Calculated properties

F8 Ge1 Zn2 (space group #12) | DFT (r2SCAN) | electrons per atom (filled shells, Zn 3d) 10 | band centre from the valence band top (filled shells, Zn 3d) -2.82 eV | electrons per atom (filled shells, Ge 4s) 0.5 | band centre from the valence band top (filled shells, Ge 4s) -7.89 eV | electrons per atom (filled shells, Ge 4p) 0.7 | band centre from the valence band top (filled shells, Ge 4p) -4.87 eV
Co1 Cu1 Sb1 (space group #129) | DFT (r2SCAN) | formation energy 0.1 eV/atom